First-principles data

Within LAK with a full core hole on r2SCAN geometries, an O atom (neighbours Ga at 1.83 Å (which has 4 O), Ga at 1.90 Å (3 O), Zn at 1.99 Å (4 O); 3.01 Å from the defect) at an O vacancy (charge 0; the missing O was bonded to 2 Ga and 1 Zn; nearest metals Ga at 1.6 Å, Ga at 1.8 Å, Zn at 2.5 Å, Ga at 3.0 Å and Ga at 3.3 Å) in gallium zinc oxide (amorphous, 5 Ga per 1 Zn) (broadening width 1 eV, energies corrected to reproduce the experimental peak in ZnO) (remark: such values missed their lab check; a learned potential made the glass) is found to have a leading-edge position of the O K-edge XAS at σ$_{abs}$ = 0.25 Mb of 531.84 eV, a center of gravity of the O K-edge absorption from 528 to 548 eV of 538.84 eV, an O K-edge XAS peak position (1st of 3 peaks) of 534.7 eV, an absorption peak position E$_{peak}$ at the O K edge (peak 2 of 3) of 540.6 eV and an energy of the 3rd of 3 absorption maxima at the oxygen K edge of 544.4 eV.
An O atom (neighbours Zn at 2.02 Å (which has 4 O), Zn at 2.02 Å (4 O), Zn at 2.05 Å (4 O), In at 2.15 Å (5 O); 1.66 Å from the defect) at an O vacancy (charge +2; the missing O was bonded to 1 In and 3 Zn; nearest metals Zn at 1.8 Å, In at 2.5 Å, Zn at 2.5 Å, Zn at 2.6 Å and In at 3.3 Å) in amorphous In-Zn oxide (In:Zn = 1:2) (1 eV broadening, energy scale calibrated to ZnO's measured peak) was studied in r2SCAN with a full core hole (remark: such values missed their lab check; a learned potential made the glass; includes a lasting rearrangement of the glass), where its leading-edge position of the O K-edge XAS at σ$_{abs}$ = 0.25 Mb equals 531.38 eV, its center of gravity of the O K-edge absorption from 528 to 548 eV equals 538.50 eV, its O K-edge XAS peak position (1st of 3 peaks) equals 532.3 eV, its absorption peak position E$_{peak}$ at the O K edge (peak 2 of 3) equals 535.9 eV and its energy of the 3rd of 3 absorption maxima at the oxygen K edge equals 546.3 eV.